Calculated properties

Pd8In2Sn (space group Immm) was studied in r²SCAN, where its mean Bader charge (Pd) equals -0.30 e, its mean Bader charge (In) equals 0.77 e and its mean Bader charge (Sn) equals 0.87 e.